Simulation summary

When a two-dimensional structure of SbVN2Cl2 (in-plane ε_xx = ε_yy = -0.8%) is calculated with PBEsol, the WF is 5.66 eV.

When a sheet of TlInNb2S4Se4 is calculated with PW91 (remark: doubtful), the WF is 5.67 eV.

When a two-dimensional structure of AlSb (-1.5% in-plane uniaxial strain perpendicular to the shortest lattice vector) is calculated with PBEsol, the WF is 4.22 eV.

We ran LDA on a two-dimensional structure of MoS2 (in-plane ε_xx = ε_yy = -1%) and found that its WF is 5.83 eV.

When a sheet of VSnS4 is calculated with PBEsol, the WF is 6.04 eV.

When a sheet of MoTe2 (+0.75% uniaxial strain in its plane, at right angles to a shortest lattice vector) is calculated with PBE, the WF is 4.50 eV.

We ran HSE03 on a two-dimensional structure of WNbTe3S (using the NbWSe3S cell parameters) (remark: doubtful: this k-mesh is coarse for a metal) and found that its WF is 4.85 eV.

When a two-dimensional structure of FeS (using the FeSe cell parameters) is calculated with PBEsol (remark: doubtful), the WF is 4.94 eV.

When a two-dimensional structure of ReWS4 is calculated with RPBE, the WF is 4.23 eV.

When a two-dimensional structure of WTaS2Se2 is calculated with PBE+SOC (remark: doubtful), the WF is 5.50 eV.

We ran HSEsol on a two-dimensional structure of SbVSe4 (remark: doubtful: this k-mesh is coarse for a metal) and found that its WF is 5.84 eV.

When a two-dimensional structure of ordered Hf0.5Zr0.5BiBr is calculated with PBEsol, the WF is 4.31 eV.

When a two-dimensional structure of AgF2 is calculated with PBE+U, the WF is 6.90 eV.

We ran rSCAN on a two-dimensional structure of WNbS4 (in-plane ε_xx = ε_yy = +4%) and found that its WF is 6.20 eV.

We ran PBE on a two-dimensional structure of NbSSe (+4.5% in-plane uniaxial strain perpendicular to the shortest lattice vector) (remark: doubtful) and found that its WF is 5.77 eV.

We ran LDA on a sheet of Ga2Se2Te (on the lattice of Sb2Se2Te) (remark: doubtful) and found that its WF is 5.66 eV.